DFT results

ordered Hf0.5Ti0.5O2 (space group Pmmm, orthorhombic), -1% (001) biaxial strain / PET-MAD-S 1.6 (machine-learned potential) / energy relative to the unstrained cell: 4.381 meV/atom / mean in-plane stress, positive in tension: -6.208 GPa
cadmium silicon arsenide (space group Aem2, orthorhombic) / DFT-PBEsol / volume: 24.0 Å³/atom
GeSi2N4 (space group P21/m, monoclinic), shear strain of +3% between the [010] and [100] directions / PBE+D3(BJ) / calculated smallest direct gap: 3.861 eV
calcium thiogallate (space group Cccm, orthorhombic), uniaxial [100] strain of +0.75% / DFT-PBEsol / lattice constant a: 6.014 Å / lattice constant b: 9.960 Å / lattice constant c: 10.02 Å / density: 3.407 g/cm³ / mean distance to the nearest neighbour: 2.371 Å / shortest distance from Ca to its first shell of neighbours: 2.951 Å
W2MoReS8 (space group Cm, monoclinic), +2% (100) biaxial strain / optB88-vdW / density of states within about 0.4 eV of the Fermi level: 0.247 states/eV per atom
SnGe5S6 (space group Pm, monoclinic) / DFT-PBEsol / density: 4.600 g/cm³ / mean distance to the nearest neighbour: 2.549 Å / lattice constant a: 3.883 Å / lattice constant b: 11.47 Å / lattice constant c: 5.469 Å / β of the conventional cell: 91.96 °
ZrNbCN (space group R3m, rhombohedral), +1% (0001) biaxial strain / PET-OMat-S (machine-learned potential) / energy relative to the unstrained cell: 3.712 meV/atom / mean in-plane stress, positive in tension: 4.770 GPa
GaAl2PAs2 (space group P3m1, trigonal) / GFN1-xTB (tight binding) / volume: 22.2 Å³/atom
ordered Si0.5Ge0.5 (space group Cm, monoclinic) / DFT-PBE / shortest distance from Si to its first shell of neighbours: 2.369 Å / longest distance from Si to its first shell of neighbours: 2.433 Å
GaB5N5P (space group P3m1, trigonal) / DFT-PBE / volume: 7.8 Å³/atom
MgP2SnS6, sheet, -1.6% biaxial strain in its plane / DFT-PBEsol / hole mass (harmonic mean over directions): 0.776 m_e / energy relative to the unstrained cell: 4.245 meV/atom / mean in-plane stress, positive in tension: -1.216 N/m
TiTa2Al9 (space group Fmmm, orthorhombic), +1% (001) biaxial strain / DFT-PBEsol / density of states within about 0.4 eV of the Fermi level: 0.268 states/eV per atom / energy relative to the unstrained cell: 3.163 meV/atom / mean in-plane stress, positive in tension: 3.198 GPa
Ni2P2S3Se3 (space group R3, rhombohedral) / rev-vdW-DF2 / largest spin moment on one atom: 0.966 μB
Y2Se2HI (space group Pmm2, orthorhombic), +3% (010) biaxial strain / DFT (LDA) (remark: doubtful: the gap is so narrow that the bands may be crossed or inverted) / calculated smallest direct gap: 0.352 eV
LiCNi3 (space group Pm-3m, cubic) / MACE-MPA-0 (machine-learned potential) / shear modulus (Hill average): 65.39 GPa / Young's modulus (Hill average): 173.6 GPa / elastic constant C11: 318.9 GPa / elastic constant C12: 91.50 GPa / elastic constant C44: 44.37 GPa / Poisson's ratio (Hill average): 0.327
W3MoS2Se6 (space group P3m1, trigonal), uniaxial [1-100] strain of -3% / GFN1-xTB (tight binding) / calculated band gap: 0.96 eV